Calculated properties

Compound & Case & Theory & Remark & Result \\
\hline
free-standing (111) slab of polar orthorhombic (Pca21) HfO$_2$ with 2 cation layers & P ∥ c, 4 H$_2$O(ads) per face and 1 H⁺ transferred (+ face → − face) per 45 Å² cell & HSE06 on r2SCAN+rVV10 geometries & not checked against measurements; some molecules are loosely bound and turn easily; sensitive to the arrangement of H; the k-mesh can miss a band edge & electron affinity (from the bulk band edge, polarization's positive face) 0.75 eV; electron affinity (from the bulk band edge, polarization's negative face) -0.31 eV \\
freestanding Hf$_{0.5}$Zr$_{0.5}$O$_2$ membrane with (111) faces and 5 cation layers, derived from the monoclinic P21/c polymorph & layered Hf/Zr ordering, 1 adsorbed HF per face, 49 Å² surface cell & r2SCAN+rVV10 & not checked against measurements; sensitive to the arrangement of H; the k-mesh can miss a band edge & electron affinity (from the bulk band edge, mean of both faces) 3.42 eV \\
freestanding ZrO$_2$ membrane with (111) faces and 5 cation layers, derived from the monoclinic P21/c polymorph & adsorbate density 4 HF/49 Å² on each face & one-shot HSE06 on r2SCAN+rVV10 orbitals and geometries & not checked against measurements; sensitive to the arrangement of H; the k-mesh can miss a band edge & electron affinity (from the bulk band edge, mean of both faces) 3.27 eV \\